Relaxed structures from a DFT study of Pd on Al's site in GaAlSb2 (P-4m2)

They can include metastable forms and reference structures, such as a clean host or a free molecule. Learned potentials proposed many of the starting structures, and made any amorphous part.

A periodic cell (Al11Ga12PdSb24, charge +1), relaxed in HSE06:
48
Lattice="-4.3383 -8.6766 -6.1288 4.3383 -8.6766 6.1288 -8.6766 4.3383 6.1288" pbc="T T T"
Ga -4.336 -8.622 -6.077
Al -6.681 -6.488 -3.035
Sb -2.162 -8.609 -1.666
Sb -2.183 -4.434 -1.665
Sb -6.518 -8.681 -1.556
Sb -2.165 -13.012 -1.501
Sb -6.563 -4.304 -1.503
Ga -4.32 -8.648 -0.078
Ga -4.33 -4.385 -0.079
Ga -8.653 -8.702 0.009
Ga -0.001 -13.034 0.052
Ga -8.695 -4.304 0.1
Sb -4.339 -10.824 1.487
Sb -0.059 -10.823 1.506
Sb -8.622 -6.532 1.54
Sb -4.34 -6.519 1.504
Sb -0.02 -6.522 1.518
Sb -4.225 -2.194 1.459
Sb 0.015 -2.188 1.462
Sb -0.112 -15.164 1.722
Sb -8.556 -2.166 1.734
Pd -10.841 -2.175 2.894
Al 2.126 -10.813 3.015
Al -10.826 -6.533 2.986
Al -2.111 -2.178 3.039
Al -6.486 -10.826 3.077
Al -2.209 -10.818 3.07
Al -6.475 -6.53 3.103
Al -2.187 -6.515 3.061
Al -6.312 -2.196 3.074
Sb -2.205 -8.675 4.634
Sb 2.158 -8.661 4.643
Sb -6.462 -4.35 4.616
Sb -2.176 -4.34 4.58
Sb -6.469 -0.015 4.6
Sb -6.497 -12.969 4.664
Sb -6.497 -8.699 4.668
Ga -8.696 -4.307 6.044
Ga -8.695 -0.057 6.032
Ga -0.026 -8.665 6.132
Ga -4.311 -4.338 6.148
Ga -0.022 -4.326 6.112
Ga -4.348 -8.701 6.228
Sb -0.104 -6.487 7.649
Sb -4.343 -6.497 7.699
Sb -4.327 -2.175 7.682
Al -6.519 -2.165 9.169
Al -2.206 -6.481 9.26

A periodic cell (Al11Ga12PdSb24, net moment 1 μB), relaxed in HSE06:
48
Lattice="-4.3383 -8.6766 -6.1288 4.3383 -8.6766 6.1288 -8.6766 4.3383 6.1288" pbc="T T T"
Al -6.598 -6.503 -3.09
Sb -2.148 -8.548 -1.556
Sb -2.164 -4.476 -1.567
Sb -2.183 -12.979 -1.542
Sb -6.506 -8.663 -1.54
Sb -6.53 -4.336 -1.528
Ga -0.015 -17.301 0.016
Ga -0.034 -13.054 0.011
Ga -8.665 -8.676 0.004
Ga -4.319 -8.662 -0.026
Ga -4.331 -4.37 -0.036
Ga -8.669 -4.294 0.054
Sb -0.03 -10.865 1.505
Sb -4.342 -10.844 1.514
Sb -8.646 -6.5 1.538
Sb -4.353 -6.513 1.534
Sb 0.005 -6.514 1.534
Sb -4.26 -2.177 1.493
Sb 0.012 -2.15 1.491
Sb -0.057 -15.165 1.623
Sb -8.625 -2.158 1.658
Al 2.143 -10.908 3.029
Al -10.835 -6.441 3.027
Pd -10.858 -2.175 2.961
Al -6.404 -2.178 3.046
Al -6.498 -10.838 3.081
Al -2.181 -10.843 3.063
Al -6.498 -6.519 3.106
Al -2.174 -6.506 3.058
Al -2.128 -2.164 3.06
Sb -6.499 -12.995 4.641
Sb -6.509 -8.693 4.646
Sb -2.185 -8.675 4.597
Sb 2.162 -8.706 4.599
Sb -6.49 -4.331 4.609
Sb -2.181 -4.337 4.591
Sb -6.487 -0.007 4.599
Ga -0.013 -8.677 6.114
Ga -8.681 -4.331 6.109
Ga -4.336 -4.337 6.143
Ga -0.015 -4.332 6.115
Ga -8.68 -0.025 6.093
Ga -4.33 -8.717 6.174
Sb -0.073 -6.502 7.643
Sb -4.347 -6.517 7.667
Sb -4.331 -2.165 7.669
Al -2.2 -6.494 9.226
Al -6.509 -2.166 9.185

A periodic cell (Al11Ga12PdSb24, charge -1, net moment 2 μB), relaxed in HSE06:
48
Lattice="-4.3383 -8.6766 -6.1288 4.3383 -8.6766 6.1288 -8.6766 4.3383 6.1288" pbc="T T T"
Al -6.587 -6.501 -3.089
Sb -2.157 -8.596 -1.609
Sb -2.161 -4.428 -1.604
Sb -2.177 -13.004 -1.536
Sb -6.501 -8.663 -1.538
Sb -6.52 -4.341 -1.53
Ga -0.028 -17.298 0.034
Ga -0.032 -13.068 0.04
Ga -8.665 -8.673 0.005
Ga -4.296 -8.672 -0.04
Ga -0.037 -8.684 -0.039
Ga -4.301 -4.346 -0.05
Ga -0.033 -4.337 -0.038
Ga -8.655 -4.289 0.062
Sb -0.022 -10.857 1.51
Sb -4.347 -10.842 1.518
Sb -8.649 -6.507 1.539
Sb -4.342 -6.506 1.509
Sb 0.001 -6.513 1.504
Sb -4.266 -2.175 1.502
Sb 0.028 -2.155 1.501
Sb -0.049 -15.186 1.623
Sb -8.62 -2.167 1.646
Al -2.168 -6.507 3.046
Pd -10.848 -2.17 2.959
Al 2.133 -10.872 3.068
Al -6.503 -10.842 3.091
Al -2.179 -10.847 3.066
Al -10.832 -6.481 3.057
Al -6.487 -6.521 3.094
Al 2.155 -6.506 3.056
Al -6.411 -2.17 3.051
Al -2.123 -2.156 3.057
Sb -6.511 -8.688 4.649
Sb -2.184 -8.671 4.595
Sb 2.156 -8.682 4.595
Sb -6.495 -4.333 4.605
Sb -2.178 -4.336 4.585
Sb -6.498 -0.006 4.605
Sb -6.503 -12.996 4.652
Ga -0.013 -8.673 6.124
Ga -4.337 -4.344 6.143
Ga -0.014 -4.335 6.122
Ga -4.327 -8.723 6.189
Sb -4.36 -6.514 7.675
Sb -0.078 -6.502 7.652
Sb -4.334 -2.166 7.667
Al -2.209 -6.489 9.235

A periodic cell (Al11Ga12PdSb24, charge -2, net moment 1 μB), relaxed in HSE06:
48
Lattice="-4.3383 -8.6766 -6.1288 4.3383 -8.6766 6.1288 -8.6766 4.3383 6.1288" pbc="T T T"
Al -6.489 -6.519 -3.138
Al -2.163 -10.737 -3.027
Sb -2.191 -12.978 -1.564
Sb -6.473 -4.375 -1.554
Sb -6.491 -8.649 -1.517
Sb -2.168 -8.538 -1.519
Sb -2.159 -4.473 -1.524
Ga -0.038 -17.297 0.004
Ga -0.051 -13.085 0.006
Ga -4.296 -8.697 0.014
Ga -0.042 -8.702 0.007
Ga -8.682 -8.648 -0.002
Ga -8.617 -4.277 0.008
Ga -4.294 -4.318 -0.005
Ga -0.037 -4.297 0.01
Sb 0.008 -10.892 1.511
Sb -8.674 -6.475 1.535
Sb -4.353 -6.5 1.531
Sb 0.02 -6.502 1.51
Sb -4.306 -2.152 1.546
Sb 0.027 -2.118 1.533
Sb 0.04 -15.192 1.554
Sb -4.351 -10.87 1.552
Sb -8.705 -2.165 1.565
Al -2.157 -6.493 3.037
Pd -10.846 -2.17 3.027
Al -6.515 -2.149 3.015
Al 2.148 -10.953 3.092
Al -6.516 -10.86 3.098
Al -2.15 -10.871 3.061
Al -6.508 -6.51 3.09
Al 2.159 -6.504 3.066
Al -2.138 -2.139 3.076
Sb -6.501 -13.028 4.634
Sb -6.516 -8.683 4.625
Sb -2.156 -8.666 4.557
Sb 2.16 -8.716 4.559
Sb -6.531 -4.314 4.594
Sb -2.189 -4.333 4.596
Sb -6.528 0.001 4.603
Ga -4.301 -8.739 6.132
Ga 0.001 -8.683 6.112
Ga -4.369 -4.348 6.138
Ga -0.011 -4.342 6.124
Sb -0.035 -6.516 7.649
Sb -4.365 -6.54 7.651
Sb -4.338 -2.159 7.655
Al -2.199 -6.502 9.2

A periodic cell (Al11Ga12PdSb24, charge -3), relaxed in HSE06:
48
Lattice="-4.3383 -8.6766 -6.1288 4.3383 -8.6766 6.1288 -8.6766 4.3383 6.1288" pbc="T T T"
Al -6.467 -6.516 -3.151
Al -2.179 -10.8 -2.996
Sb -2.208 -13.023 -1.564
Sb -2.179 -8.596 -1.595
Sb -6.47 -4.379 -1.556
Sb -2.159 -4.417 -1.596
Sb -6.489 -8.645 -1.518
Ga -0.064 -17.286 0.013
Ga -0.066 -13.108 0.017
Ga -4.265 -8.716 -0.016
Ga -0.095 -8.733 -0.026
Ga -8.692 -8.642 -0.017
Ga -8.62 -4.27 0.014
Ga -4.258 -4.294 -0.038
Ga -0.091 -4.262 -0.008
Sb 0.004 -10.899 1.512
Sb -8.695 -6.483 1.535
Sb -4.347 -6.496 1.49
Sb -0.002 -6.501 1.453
Sb 0.026 -2.114 1.543
Sb 0.085 -15.203 1.564
Sb -4.368 -10.874 1.556
Sb -8.752 -2.166 1.572
Sb -4.328 -2.148 1.55
Al -2.158 -6.495 3.013
Al 2.127 -6.504 3.034
Pd -10.846 -2.169 3.045
Al -6.547 -2.141 3.008
Al -6.534 -10.866 3.1
Al -2.156 -10.877 3.057
Al 2.123 -10.893 3.123
Al -6.505 -6.512 3.061
Al -2.148 -2.128 3.069
Sb -2.168 -8.662 4.548
Sb -6.518 -13.031 4.638
Sb -6.531 -8.677 4.616
Sb 2.136 -8.672 4.552
Sb -6.552 -4.318 4.58
Sb -2.199 -4.333 4.581
Sb -6.555 0.004 4.604
Ga -4.314 -8.747 6.139
Ga -0.014 -8.676 6.114
Ga -4.385 -4.356 6.122
Ga -0.026 -4.35 6.127
Sb -4.351 -2.16 7.639
Sb -4.394 -6.533 7.652
Sb -0.044 -6.515 7.661
Al -2.221 -6.498 9.198

A periodic cell (Al11Ga12PdSb24, charge +1, net moment 2 μB), relaxed in HSE06:
48
Lattice="-4.3383 -8.6766 -6.1288 4.3383 -8.6766 6.1288 -8.6766 4.3383 6.1288" pbc="T T T"
Al -6.485 -6.505 -3.067
Pd -2.156 -6.501 -3.034
Sb -2.165 -12.996 -1.519
Sb -6.508 -8.667 -1.531
Sb -2.179 -8.625 -1.513
Sb -2.186 -4.389 -1.501
Sb -6.514 -4.332 -1.524
Ga -4.351 -8.67 0.006
Ga -8.692 -4.341 -0.01
Ga -4.357 -4.341 0.01
Sb -4.329 -10.856 1.524
Sb -0.007 -10.858 1.529
Sb -8.673 -6.506 1.517
Sb -4.347 -6.508 1.538
Sb 0.001 -6.511 1.544
Sb -4.348 -2.158 1.537
Sb -0.021 -2.153 1.525
Sb 0.071 -15.181 1.567
Sb -8.737 -2.17 1.55
Al -10.846 -6.473 3.025
Al -6.505 -10.838 3.051
Al -2.17 -10.84 3.07
Al -6.516 -6.5 3.068
Al -2.176 -6.5 3.067
Al -6.536 -2.175 3.065
Al -2.18 -2.167 3.075
Sb -6.502 -13.013 4.583
Sb -6.505 -8.679 4.592
Sb -2.171 -8.675 4.601
Sb 2.172 -8.695 4.618
Sb -6.511 -4.337 4.605
Sb -2.175 -4.339 4.601
Sb -6.511 0.002 4.596
Ga -8.653 -13.016 6.115
Ga -8.659 -8.672 6.119
Ga -4.347 -8.677 6.119
Ga -0.005 -8.681 6.125
Ga -8.677 -4.329 6.123
Ga -4.342 -4.334 6.126
Ga -0.004 -4.335 6.12
Ga -8.672 -0.012 6.121
Ga -4.342 -0.006 6.117
Sb 0.019 -6.507 7.646
Sb -4.322 -6.516 7.651
Sb -4.339 -2.168 7.652
Al -6.497 -6.542 9.16
Al -2.152 -6.514 9.184
Al -6.501 -2.168 9.184

A periodic cell (Al11Ga12PdSb24, net moment 3 μB), relaxed in HSE06:
48
Lattice="-4.3383 -8.6766 -6.1288 4.3383 -8.6766 6.1288 -8.6766 4.3383 6.1288" pbc="T T T"
Al -6.474 -6.502 -3.065
Pd -2.156 -6.504 -3.017
Sb -2.181 -8.677 -1.556
Sb -2.163 -13.021 -1.517
Sb -6.504 -8.668 -1.531
Sb -6.513 -4.334 -1.52
Sb -2.175 -4.34 -1.547
Ga -4.33 -8.683 -0.006
Ga -0.026 -8.683 -0.02
Ga -13.005 -4.328 0.007
Ga -8.691 -4.329 0.012
Ga -4.331 -4.331 -0.008
Ga -0.019 -4.332 -0.013
Sb -4.336 -10.854 1.529
Sb -0.001 -10.852 1.53
Sb -8.676 -6.51 1.521
Sb -4.338 -6.506 1.513
Sb -0.002 -6.511 1.515
Sb -4.352 -2.165 1.536
Sb -0.007 -2.158 1.527
Sb 0.081 -15.187 1.567
Sb -8.741 -2.164 1.552
Al -6.509 -10.843 3.066
Al -2.168 -10.846 3.072
Al -10.847 -6.516 3.052
Al -6.505 -6.503 3.059
Al -2.169 -6.503 3.057
Al -6.54 -2.17 3.068
Al -2.174 -2.161 3.069
Sb -6.508 -13.015 4.596
Sb -6.506 -8.673 4.595
Sb -2.17 -8.672 4.598
Sb 2.169 -8.669 4.612
Sb -6.514 -4.339 4.6
Sb -2.172 -4.337 4.593
Sb -6.518 0.003 4.599
Ga -8.663 -8.686 6.141
Ga -4.344 -8.683 6.134
Ga -0.004 -8.679 6.133
Ga -4.34 -4.339 6.126
Ga -0.003 -4.339 6.128
Ga -4.341 -0.001 6.12
Sb -4.331 -6.51 7.654
Sb 0.016 -6.508 7.654
Sb -4.339 -2.169 7.65
Al -6.504 -6.499 9.186
Al -2.159 -6.509 9.193
Al -6.512 -2.167 9.181

A periodic cell (Al11Ga12PdSb24, charge +1), relaxed in DD-RSH-CAM:
48
Lattice="-4.3383 -8.6766 -6.1288 4.3383 -8.6766 6.1288 -8.6766 4.3383 6.1288" pbc="T T T"
Ga -4.336 -8.615 -6.072
Al -6.687 -6.486 -3.035
Sb -2.162 -8.611 -1.683
Sb -2.184 -4.433 -1.682
Sb -6.517 -8.681 -1.562
Sb -2.161 -13.014 -1.507
Sb -6.565 -4.302 -1.507
Ga -4.314 -8.648 -0.083
Ga -4.326 -4.387 -0.085
Ga -8.651 -8.702 0.01
Ga 0 -13.041 0.056
Ga -8.695 -4.297 0.104
Sb -4.34 -10.823 1.492
Sb -0.06 -10.824 1.511
Sb -8.621 -6.53 1.546
Sb -4.342 -6.519 1.51
Sb -0.021 -6.522 1.523
Sb -4.219 -2.196 1.461
Sb 0.019 -2.188 1.463
Sb -0.114 -15.163 1.74
Sb -8.553 -2.166 1.75
Pd -10.839 -2.176 2.893
Al 2.123 -10.81 3.017
Al -10.826 -6.536 2.986
Al -2.107 -2.178 3.037
Al -6.485 -10.825 3.078
Al -2.209 -10.818 3.069
Al -6.475 -6.53 3.104
Al -2.187 -6.515 3.06
Al -6.304 -2.197 3.074
Sb -2.208 -8.674 4.629
Sb 2.161 -8.659 4.639
Sb -6.464 -4.35 4.612
Sb -2.175 -4.34 4.573
Sb -6.469 -0.016 4.596
Sb -6.497 -12.968 4.661
Sb -6.497 -8.699 4.665
Ga -8.702 -4.308 6.041
Ga -8.701 -0.057 6.027
Ga -0.026 -8.665 6.13
Ga -4.31 -4.339 6.148
Ga -0.021 -4.325 6.11
Ga -4.348 -8.707 6.233
Sb -4.346 -6.498 7.706
Sb -0.111 -6.486 7.655
Sb -4.327 -2.176 7.69
Al -6.52 -2.165 9.169
Al -2.21 -6.481 9.263

A periodic cell (Al11Ga12PdSb24, net moment 1 μB), relaxed in DD-RSH-CAM:
48
Lattice="-4.3383 -8.6766 -6.1288 4.3383 -8.6766 6.1288 -8.6766 4.3383 6.1288" pbc="T T T"
Al -6.603 -6.503 -3.092
Sb -2.15 -8.551 -1.568
Sb -2.167 -4.472 -1.578
Sb -2.181 -12.98 -1.548
Sb -6.506 -8.662 -1.546
Sb -6.532 -4.337 -1.534
Ga -0.016 -17.295 0.019
Ga -0.034 -13.06 0.014
Ga -8.664 -8.675 0.005
Ga -4.317 -8.663 -0.028
Ga -4.33 -4.37 -0.039
Ga -8.667 -4.288 0.056
Sb -0.031 -10.866 1.509
Sb -4.343 -10.844 1.52
Sb -8.645 -6.498 1.544
Sb -4.354 -6.513 1.539
Sb 0.005 -6.514 1.538
Sb -4.254 -2.177 1.497
Sb 0.015 -2.149 1.495
Sb -0.057 -15.166 1.64
Sb -8.623 -2.157 1.672
Al 2.14 -10.908 3.029
Al -10.834 -6.442 3.027
Pd -10.855 -2.174 2.964
Al -6.398 -2.178 3.043
Al -6.498 -10.838 3.082
Al -2.181 -10.843 3.063
Al -6.498 -6.519 3.108
Al -2.174 -6.505 3.056
Al -2.124 -2.163 3.06
Sb -6.499 -12.995 4.638
Sb -6.509 -8.694 4.643
Sb -2.186 -8.674 4.59
Sb 2.163 -8.706 4.592
Sb -6.491 -4.329 4.604
Sb -2.181 -4.337 4.584
Sb -6.487 -0.008 4.593
Ga -0.012 -8.677 6.112
Ga -8.685 -4.332 6.107
Ga -4.336 -4.337 6.143
Ga -0.014 -4.332 6.114
Ga -8.683 -0.024 6.09
Ga -4.328 -8.722 6.177
Sb -0.08 -6.503 7.648
Sb -4.349 -6.519 7.673
Sb -4.33 -2.165 7.676
Al -2.205 -6.494 9.227
Al -6.509 -2.166 9.185

A periodic cell (Al11Ga12PdSb24, charge -1, net moment 2 μB), relaxed in DD-RSH-CAM:
48
Lattice="-4.3383 -8.6766 -6.1288 4.3383 -8.6766 6.1288 -8.6766 4.3383 6.1288" pbc="T T T"
Al -6.594 -6.501 -3.09
Sb -2.158 -8.594 -1.62
Sb -2.162 -4.429 -1.614
Sb -2.175 -13.006 -1.542
Sb -6.501 -8.663 -1.543
Sb -6.521 -4.341 -1.536
Ga -4.3 -4.346 -0.051
Ga -0.028 -17.295 0.036
Ga -0.032 -13.071 0.042
Ga -8.664 -8.673 0.005
Ga -4.293 -8.673 -0.042
Ga -0.039 -8.685 -0.04
Ga -0.036 -4.336 -0.04
Ga -8.654 -4.286 0.063
Sb -0.022 -10.857 1.515
Sb -4.348 -10.841 1.524
Sb -8.649 -6.506 1.544
Sb -4.343 -6.507 1.514
Sb 0.001 -6.513 1.508
Sb -4.261 -2.176 1.507
Sb 0.031 -2.156 1.505
Sb -0.053 -15.187 1.635
Sb -8.614 -2.167 1.657
Al -2.168 -6.507 3.045
Pd -10.847 -2.17 2.955
Al 2.131 -10.871 3.07
Al -6.502 -10.842 3.093
Al -2.179 -10.846 3.066
Al -10.831 -6.482 3.059
Al -6.487 -6.521 3.094
Al 2.155 -6.505 3.054
Al -6.404 -2.17 3.051
Al -2.119 -2.156 3.056
Sb -6.502 -12.997 4.648
Sb -6.51 -8.688 4.645
Sb -2.186 -8.67 4.589
Sb 2.157 -8.681 4.589
Sb -6.496 -4.333 4.599
Sb -2.178 -4.336 4.578
Sb -6.498 -0.006 4.6
Ga -0.014 -8.673 6.123
Ga -4.337 -4.345 6.143
Ga -0.013 -4.335 6.121
Ga -4.326 -8.726 6.192
Sb -4.364 -6.515 7.681
Sb -0.085 -6.502 7.658
Sb -4.333 -2.166 7.673
Al -2.213 -6.489 9.236

A periodic cell (Al11Ga12PdSb24, charge -2, net moment 1 μB), relaxed in DD-RSH-CAM:
48
Lattice="-4.3383 -8.6766 -6.1288 4.3383 -8.6766 6.1288 -8.6766 4.3383 6.1288" pbc="T T T"
Al -6.491 -6.521 -3.142
Al -2.161 -10.734 -3.023
Sb -2.191 -12.977 -1.573
Sb -6.472 -4.378 -1.562
Sb -6.491 -8.648 -1.523
Sb -2.168 -8.537 -1.523
Sb -2.159 -4.475 -1.528
Ga -0.04 -17.298 0.003
Ga -0.053 -13.086 0.005
Ga -4.295 -8.699 0.014
Ga -0.042 -8.704 0.008
Ga -8.682 -8.648 -0.002
Ga -8.615 -4.276 0.008
Ga -4.295 -4.317 -0.004
Ga -0.037 -4.294 0.01
Sb 0.009 -10.893 1.517
Sb -8.675 -6.475 1.541
Sb -4.354 -6.5 1.535
Sb 0.021 -6.501 1.513
Sb 0.03 -2.117 1.54
Sb 0.04 -15.192 1.56
Sb -4.353 -10.871 1.559
Sb -8.704 -2.164 1.572
Sb -4.303 -2.152 1.553
Al -2.156 -6.492 3.035
Pd -10.846 -2.17 3.027
Al -6.514 -2.149 3.013
Al 2.146 -10.957 3.095
Al -6.517 -10.861 3.101
Al -2.15 -10.871 3.061
Al -6.508 -6.51 3.091
Al 2.159 -6.505 3.065
Al -2.136 -2.139 3.077
Sb -2.156 -8.665 4.549
Sb -6.501 -13.03 4.631
Sb -6.516 -8.682 4.621
Sb 2.16 -8.717 4.55
Sb -6.531 -4.312 4.588
Sb -2.189 -4.332 4.59
Sb -6.528 0 4.597
Ga -4.298 -8.74 6.132
Ga 0.002 -8.683 6.111
Ga -4.37 -4.349 6.138
Ga -0.01 -4.343 6.124
Sb -4.369 -6.54 7.657
Sb -0.039 -6.517 7.656
Sb -4.337 -2.159 7.661
Al -2.203 -6.503 9.2

A periodic cell (Al11Ga12PdSb24, charge -3), relaxed in DD-RSH-CAM:
48
Lattice="-4.3383 -8.6766 -6.1288 4.3383 -8.6766 6.1288 -8.6766 4.3383 6.1288" pbc="T T T"
Al -6.468 -6.517 -3.157
Al -2.177 -10.8 -2.991
Sb -2.208 -13.025 -1.571
Sb -2.178 -8.594 -1.601
Sb -6.47 -4.381 -1.562
Sb -2.158 -4.418 -1.603
Sb -6.488 -8.642 -1.524
Ga -0.066 -17.288 0.012
Ga -0.068 -13.11 0.017
Ga -4.263 -8.717 -0.017
Ga -0.096 -8.736 -0.027
Ga -8.692 -8.641 -0.017
Ga -8.617 -4.269 0.014
Ga -4.257 -4.292 -0.038
Ga -0.092 -4.258 -0.008
Sb 0.004 -10.899 1.518
Sb -8.697 -6.482 1.541
Sb -4.347 -6.496 1.494
Sb -0.002 -6.5 1.454
Sb 0.086 -15.205 1.569
Sb -4.37 -10.873 1.563
Sb -8.752 -2.166 1.578
Sb -4.326 -2.148 1.558
Sb 0.03 -2.114 1.552
Al -2.157 -6.494 3.011
Al 2.127 -6.504 3.03
Pd -10.845 -2.169 3.043
Al -6.547 -2.139 3.006
Al -6.535 -10.866 3.103
Al -2.157 -10.877 3.057
Al 2.122 -10.894 3.127
Al -6.506 -6.511 3.061
Al -2.146 -2.127 3.069
Sb -2.168 -8.66 4.541
Sb 2.136 -8.67 4.543
Sb -6.518 -13.033 4.636
Sb -6.53 -8.675 4.613
Sb -6.554 -4.316 4.574
Sb -2.198 -4.332 4.576
Sb -6.556 0.004 4.6
Ga -4.311 -8.748 6.139
Ga -0.013 -8.677 6.114
Ga -4.385 -4.357 6.122
Ga -0.025 -4.35 6.128
Sb -4.349 -2.16 7.644
Sb -4.399 -6.534 7.658
Sb -0.048 -6.516 7.669
Al -2.225 -6.499 9.198

A periodic cell (Al11Ga12PdSb24, charge +1, net moment 2 μB), relaxed in DD-RSH-CAM:
48
Lattice="-4.3383 -8.6766 -6.1288 4.3383 -8.6766 6.1288 -8.6766 4.3383 6.1288" pbc="T T T"
Al -6.48 -6.504 -3.072
Pd -2.155 -6.5 -3.024
Sb -2.164 -12.996 -1.525
Sb -6.508 -8.665 -1.538
Sb -2.178 -8.631 -1.525
Sb -2.186 -4.383 -1.511
Sb -6.514 -4.333 -1.53
Ga -4.349 -8.671 0.003
Ga -0.004 -8.669 -0.006
Ga -8.691 -4.337 -0.008
Ga -4.355 -4.34 0.008
Sb -4.329 -10.856 1.531
Sb -0.008 -10.859 1.535
Sb -8.673 -6.505 1.523
Sb -4.348 -6.508 1.543
Sb 0.001 -6.511 1.549
Sb -4.349 -2.158 1.544
Sb -0.021 -2.152 1.53
Sb 0.08 -15.182 1.58
Sb -8.745 -2.169 1.562
Al -10.847 -6.476 3.024
Al -6.505 -10.838 3.053
Al -2.17 -10.841 3.069
Al -6.517 -6.5 3.069
Al -2.175 -6.499 3.066
Al -6.54 -2.175 3.062
Al -2.18 -2.166 3.074
Sb -6.502 -13.013 4.578
Sb -6.505 -8.679 4.588
Sb -2.171 -8.674 4.595
Sb 2.174 -8.694 4.611
Sb -6.512 -4.336 4.599
Sb -2.175 -4.339 4.596
Sb -6.511 0.002 4.589
Ga -8.654 -13.012 6.117
Ga -8.661 -8.677 6.122
Ga -4.346 -8.681 6.121
Ga -0.004 -8.682 6.124
Ga -4.342 -4.335 6.126
Ga -0.003 -4.335 6.12
Ga -8.674 -0.011 6.119
Ga -4.342 -0.006 6.117
Sb -4.323 -6.517 7.657
Sb 0.019 -6.507 7.652
Sb -4.339 -2.168 7.659
Al -6.498 -6.539 9.161
Al -2.152 -6.514 9.183
Al -6.501 -2.168 9.184

A periodic cell (Al11Ga12PdSb24, net moment 1 μB), relaxed in DD-RSH-CAM:
48
Lattice="-4.3383 -8.6766 -6.1288 4.3383 -8.6766 6.1288 -8.6766 4.3383 6.1288" pbc="T T T"
Al -6.471 -6.501 -3.069
Pd -2.154 -6.504 -3.01
Sb -2.181 -8.681 -1.566
Sb -2.176 -4.336 -1.557
Sb -2.163 -13.023 -1.523
Sb -6.504 -8.666 -1.538
Sb -6.513 -4.335 -1.526
Ga -4.328 -8.684 -0.008
Ga -0.028 -8.685 -0.021
Ga -13.005 -4.325 0.009
Ga -8.69 -4.327 0.012
Ga -4.329 -4.33 -0.01
Ga -0.021 -4.331 -0.015
Sb -4.337 -10.854 1.535
Sb -0.002 -10.853 1.536
Sb -8.676 -6.51 1.526
Sb -4.337 -6.506 1.518
Sb -0.002 -6.511 1.518
Sb -4.353 -2.165 1.543
Sb -0.007 -2.157 1.533
Sb 0.088 -15.187 1.578
Sb -8.746 -2.165 1.562
Al -6.509 -10.843 3.067
Al -2.169 -10.846 3.072
Al -10.847 -6.52 3.052
Al -6.505 -6.502 3.059
Al -2.169 -6.502 3.056
Al -6.543 -2.17 3.066
Al -2.174 -2.16 3.068
Sb -6.508 -13.015 4.591
Sb -6.506 -8.672 4.59
Sb -2.17 -8.671 4.591
Sb 2.17 -8.667 4.607
Sb -6.515 -4.338 4.594
Sb -2.171 -4.337 4.587
Sb -6.519 0.002 4.593
Ga -8.663 -8.689 6.142
Ga -4.343 -8.685 6.136
Ga -0.004 -8.68 6.132
Ga -4.341 -4.339 6.126
Ga -0.003 -4.34 6.128
Ga -4.341 -0.001 6.12
Sb -4.332 -6.511 7.66
Sb 0.016 -6.509 7.661
Sb -4.338 -2.169 7.656
Al -6.504 -6.496 9.187
Al -2.159 -6.509 9.192
Al -6.513 -2.167 9.179
